compound  system  method  bulk modulus [GPa]  expt.
rhombohedral GeTe  ε_biax = -2% in the (0001) plane  GGA-PBEsol  46  unstrained GeTe (R3m): bulk modulus 49.9 GPa